Computed values

| crystal | symmetry | case | functional | result |
|---|---|---|---|---|
| CaLaNi2Si2 | P-3m1 | - | r2SCAN | calculated bandgap energy 0.0 eV |
| SrAlGe | P6̄m2, hexagonal | - | r2SCAN+rVV10 | ρ 4.12 g/cm^3; energy relative to competing phases -6 meV/atom; cohesive energy Ec 3.82 eV per atom; density of states at the Fermi energy 0.39 per eV per atom |
| Zr₃Tc₂In | P4/mmm, tetragonal | - | r2SCAN+rVV10 | shear modulus 62 GPa; Young modulus 162 GPa |
| Ba₃Ga₂O₆ | I4/mmm, tetragonal | neutral vacancy on the O sublattice (V_O), O-rich chemical potentials | r2SCAN | formation energy 2.4 eV |
| LiSiB | F4̄3m, cubic | temperature: 300, carriers: electrons, doping: 19 | r2SCAN | AMSET electron mobility along the second-best axis at room temperature 1287 cm²/Vs; POP share of the total electron scattering rate at room temperature (pure crystal) 31 %; Fröhlich scattering rate for electrons in the pristine material at room temperature 1.5 per ps; AMSET carrier mobility at an n-type doping level of 10¹⁹ cm⁻³ and T = 300 K 373 cm²/Vs; electron conductivity σn at room temperature (10¹⁹ electrons/cm³, AMSET) 598 S/cm; maximum n-type power factor along the best axis at room temperature (AMSET) 45.4 μW/(cm K²) |
| In4As3P | Pmm2 | - | DD-r2SCANH with spin-orbit coupling | calculated bandgap energy 0.6 eV |
| β-Al₂TiO₅ | - | Ge dopant on a Ti site (Ge_Ti) | the study of a defect (r2SCAN, against HSE06's band edges, with one trapped carrier's self-interaction removed) | defect formation energy at mid-gap under the most favorable growth conditions 0.32 eV; defect formation energy E_f (most stable site, EF at mid-gap, growth conditions favoring the defect) 0.32 eV |
| Re₂B₃ | P6₃/mmc, hexagonal | - | r2SCAN | heat of formation -0.4 eV per atom |
| Ga2AlN3 | Imm2 | neutral Ga vacancy, Ga-rich | r2SCAN | formation energy 7.4 eV |
| MgSbS₂Cl(101) slab | C2/m, monoclinic | - | r2SCAN+rVV10 | specific surface energy 0.3 J m-2 |
| In₄GeS₄ | Pa3̄, cubic | - | r2SCAN | ρ 4.71 g/cm^3; energy relative to competing phases -16 meV/atom; cohesive energy Ec 3.45 eV per atom |
| Na₃Ge₃Mo₂O₁₂(100) slab | Ia3̄d, cubic | - | r2SCAN | specific surface energy 1.0 J m-2 |
| RbSnTe₂ | I4/mcm, tetragonal | - | r2SCAN | ρ 5.07 g/cm^3; energy relative to competing phases 38 meV/atom; cohesive energy Ec 2.80 eV per atom; density of states at the Fermi energy 0.29 per eV per atom |
| Cr₃N | C222₁, orthorhombic | - | r2SCAN | elongation of the equilibrium crystal shape 1.01; flatness of the equilibrium crystal shape 1.04; average surface energy of the equilibrium crystal shape 2.01 J m-2; formation energy ΔEf for a 5 nm crystallite -0.089 eV per atom; sphericity of the equilibrium crystal shape 0.95; {0001} Wulff area fraction 6.2 % |
| PmMn₂O₆ | P3̄1m, trigonal | - | r2SCAN | compression modulus 165 GPa |
| TaPt₃(101̄) slab | P2₁/m, monoclinic | - | r2SCAN | specific surface energy 2.1 J m-2 |
| Na₃Mg₄Sn₄ | Immm, orthorhombic | - | r2SCAN+rVV10 | ρ 3.64 g/cm^3; energy relative to competing phases 49 meV/atom; cohesive energy Ec 2.45 eV per atom; density of states at the Fermi energy 0.41 per eV per atom |
| Ag₂In₂TeSe₃(111̄) slab | C2, monoclinic | - | r2SCAN+rVV10 | specific surface energy 0.4 J m-2 |
| Cu₂Al₂Te₃S(111̄) slab | C2, monoclinic | - | r2SCAN | specific surface energy 0.4 J m-2 |
| Ag₂CdSiTe₂Se₂ | P1, triclinic | - | r2SCAN+rVV10 | compression modulus 35 GPa |
| YCuIn | P6̄2m, hexagonal | - | r2SCAN | heat of formation -0.5 eV per atom |
| Sc₂TiO₅ | Cmc2₁, orthorhombic | - | r2SCAN+rVV10 | heat of formation -3.7 eV per atom |
| Ba₂Zn₂(PO₄)₂(SeO₃) | P2₁/c, monoclinic | - | HSE06 | calculated direct gap Eg^dir 6.35 eV |
| PdAs2O6 | P-31m | - | r2SCAN | compression modulus 167 GPa |
| BiScO₄ | P2/c, monoclinic | - | HSEsol | V/N 12 Å³ per atom |
| Al4GeC4 | P63mc | elements: metals | r2SCAN | formation energy of the most stable exchange antisite pair 0.19 eV |
| Cs₂MgBr₄ | Pnma, orthorhombic | - | HSE06 | calculated direct gap Eg^dir 5.47 eV |
| Cu₂CdSiTeSe₃(010) slab | Cm, monoclinic | - | r2SCAN | specific surface energy 0.5 J m-2 |
| Ti4SnSb | I4mm | - | r2SCAN | heat of formation -0.4 eV per atom |
| Mg₃NiO₄(100) slab | Pm3̄m, cubic | - | r2SCAN+U | adsorption energy of atomic hydrogen on a surface anion 1.15 eV |
| Li₃SbS₄(010) slab | Pmn2₁, orthorhombic | atoms: as cut | HSE06, as a correction to r2SCAN+rVV10 | ionisation energy calculated with HSE06 6.41 eV; E_vac − EC (HSE06) 3.07 eV |
| Sc7NbV8O32 | C2 | - | r2SCAN | compression modulus 155 GPa |